KLiH₂Te₂ (Pm) was studied in PBE, where its mean electron mass equals 0.53 m_e.

Within PBEsol, a sheet of WMoSe4 (+2.25% uniaxial strain along a shortest lattice vector, other dimensions held) is found to have a mean electron mass of 0.41 m_e.

the magnesium mercury zinc selenide MgHg₂ZnSe₄ (C2) was studied in PBEsol (remark: doubtful: the gap is so narrow that the bands may be inverted), where its mean electron mass equals 0.04 m_e.

Within PBEsol, Ge2SiN4 (Cc) (+3.38% shear strain between [010] and [001]) is found to have a mean electron mass of 0.30 m_e.

Within GLLB-SC, BaSrTi2O6 (I4mm) (+2.4% biaxial strain in the (001) plane) is found to have a mean electron mass of 0.81 m_e.

hafnium zirconate (R3̄m) was studied in r²SCAN, where its mean electron mass equals 0.96 m_e.

the molybdenum tungsten sulfide Mo₃WS₈ (Imm2) was studied in rev-vdW-DF2 (remark: doubtful), where its mean electron mass equals 0.61 m_e.

Within optB88-vdW, the tungsten molybdenum selenide WMo₃Se₈ (Imm2) (remark: doubtful) is found to have a mean electron mass of 0.52 m_e.

the barium lead tin oxide BaPbSn₂O₆ (P4/mmm) was studied in r²SCAN, where its mean electron mass equals 0.25 m_e.

the rubidium platinum carbide Rb₂PtC₂ (P3̄m1) was studied in PW91, where its mean electron mass equals 0.31 m_e.

Cs2Zn3N2S (P6/mmm) was studied in PBE (remark: doubtful: the gap is so narrow that the bands may be inverted), where its mean electron mass equals 0.24 m_e.

the magnesium tin oxide MgSnO₂ (P4/nmm) was studied in SCAN (remark: doubtful), where its mean electron mass equals 0.37 m_e.